Calculated properties

1T-tin diselenide in P-3m1, No. 164, sheet, number of layers: 3
functional: HSEsol
electron affinity: 5.24 eV
experimental value: SnSe2 (P-3m1): electron affinity 5.18 eV (n-type)

ordered Al0.5Ga0.5H3 in Imma, No. 74
functional: PBE+D3
bulk modulus: 33 GPa

Hf4Ni4Si3Ge in P-43m, No. 215
functional: PBE
hole mass (harmonic mean over directions): 0.597 m_e
highest zone-centre vibration of the computed cell: 325.9 cm⁻¹
energy of mixing from HfNiSi and HfNiGe in the F-43m structure: 0.207 meV/atom

Mg2ZnO3(10-10) in P-3m1, No. 164, 10.4 Å thick
functional: PBEsol
surface energy: 2.69 J/m2

CuPt-ordered In2SbAs in R3m
functional: PBE
lattice constant a: 4.537 Å
lattice constant c: 22.25 Å
density: 5.356 g/cm³
mean distance to the nearest neighbour: 2.731 Å
shortest distance between two atoms: 2.679 Å

InY2AlN4(11-20) in P3m1, No. 156, 7.2 Å thick
functional: PBEsol
surface energy: 1.06 J/m2

Ge5Si7 in Cm, No. 8
functional: PBEsol
lattice constant a: 20.32 Å
lattice constant b: 3.920 Å
lattice constant c: 6.777 Å
β of the conventional cell: 109.4 °

MgZnV2F10 in C2
functional: SCAN
net magnetic moment: 0.29 μB/atom